Simulation summary

amorphous In-Ga-O with In:Ga = 1:5, O atom (neighbours Ga at 1.86 Å (which has 5 O), Ga at 1.91 Å (3 O), Ga at 1.95 Å (5 O); 2.29 Å from the defect) at an O vacancy holding one H (charge -1; as H on metal; the missing O was bonded to 3 Ga; nearest metals Ga at 1.9 Å, Ga at 2.0 Å, Ga at 2.6 Å, Ga at 3.2 Å and Ga at 3.4 Å) / LAK ΔSCF on r2SCAN geometries (remark: not checked against measurements; a learned potential made the glass; metals trap two of the electrons, and in HSE06 such forms are almost never as stable as charge +1; without the cell's charged background, about 0.2 eV higher per unit of positive charge) / core-level O 1s binding-energy shift (relative to its element's mean in the defect-free film) -0.94 eV
amorphous Ga-Zn-O with Ga:Zn = 1:1, random atom, defect-free / r2SCAN ΔSCF (remark: not checked against measurements; a learned potential made the glass) / core-level O 1s binding-energy shift (relative to its element's mean in the defect-free film, highest of 16 sites) 0.22 eV / scatter (1σ) of the core-level O 1s binding-energy shift (over 16 sites) 0.22 eV / core-level O 1s binding-energy shift (relative to its element's mean in the defect-free film, mean over the 7 sites where it's bonded to 2 Ga and 1 Zn) -0.09 eV / core-level O 1s binding-energy shift (relative to its element's mean in the defect-free film, mean over the 3 sites where it's bonded to 1 Ga and 2 Zn) -0.29 eV / core-level O 1s binding-energy shift (relative to its element's mean in the defect-free film, mean over the 3 sites where it's bonded to 1 Ga and 3 Zn) -0.09 eV / core-level Zn 2p binding-energy shift (relative to its element's mean in the defect-free film, mean over 4 sites) -0.17 eV